First-principles data

According to HSE06, neutral hydrogen at an interstitial site in orthorhombic In5Al2PAs6 (Imm2) (cell size N_atoms = 28) has a calculated widest gap near the Fermi level of 0.862 eV and a calculated gap between filled and empty levels of 0.000 eV.
According to r2SCAN-L, a phosphorus substitutional on selenium (5-fold site) in orthorhombic SrYAgSe3 (Cmcm) (1-in-18 replacement) has a calculated widest gap near the Fermi level of 1.560 eV and a calculated gap between filled and empty levels of 0.000 eV.